First-principles data

## Sb₂Se₃ (Pnma), (100) plane strained biaxially by +1.5%
PET-OMat-S+D3(BJ) (machine-learned potential) results
E(ε) − E(0): 2.827 meV per atom
half-trace of the in-plane stress tensor (compression negative): 1.104 GPa

## FOTi (R3̄m), (0001) plane strained biaxially by +0.5%
PET-OMat-S (machine-learned potential) results
E(ε) − E(0): 0.123 meV per atom
half-trace of the in-plane stress tensor (compression negative): 0.507 GPa

## ordered W₀.₅Mo₀.₅O₃ (Pmma), biaxially strained by +2% in the (100) plane, cell otherwise fixed
PET-OMat-S (machine-learned potential) results
E(ε) − E(0): 13.42 meV per atom
half-trace of the in-plane stress tensor (compression negative): 6.987 GPa

## Br₃I₃Rb₂S (R3m), +3% [0001]/[11̄00] shear strain
LDA results
E(ε) − E(0): 0.177 meV per atom
shearing stress: 0.269 GPa

## Co₅CuPt₂ (P3m1), (0001) plane strained biaxially by +0.5%
PET-OMat-S (machine-learned potential) results
E(ε) − E(0): 0.786 meV per atom
half-trace of the in-plane stress tensor (compression negative): 1.972 GPa

## C₂Si₃ (Cm), -1.2% [100] uniaxial strain
Tersoff (force field) results
E(ε) − E(0): 2.583 meV per atom
uniaxial stress σ (positive in tension): -5.759 GPa

## zinc-blende GaN (F-43m), +1.2% biaxial strain in the (001) plane
GFN1-xTB (tight binding) results
E(ε) − E(0): 1.716 meV per atom
half-trace of the in-plane stress tensor (compression negative): 1.745 GPa

## monoclinic CoGe (C2/m), +3% [010]/[100] shear strain
MACE-MPA-0 (machine-learned potential) results
E(ε) − E(0): 3.423 meV per atom
shearing stress: 2.756 GPa

## ordered GaTe₀.₅Se₀.₅ (R3m), (0001) plane strained biaxially by -0.75%
r2SCAN+D3(BJ) results
E(ε) − E(0): 1.064 meV per atom
half-trace of the in-plane stress tensor (compression negative): -0.813 GPa

## Cd₄Pt₃ (C2/m), (001) plane strained biaxially by -1.5%
PBEsol results
remark: doubtful: it includes the strain energy of another functional's geometry
E(ε) − E(0): -4.266 meV per atom

## N₆Nb₂Ta₃V (Pm), (100) plane strained biaxially by -2%
PET-OMat-S (machine-learned potential) results
E(ε) − E(0): 18.22 meV per atom
half-trace of the in-plane stress tensor (compression negative): -14.25 GPa

## epsilon-FeSi, (111) plane strained biaxially by -1%
TPSS results
E(ε) − E(0): 3.699 meV per atom
half-trace of the in-plane stress tensor (compression negative): -5.511 GPa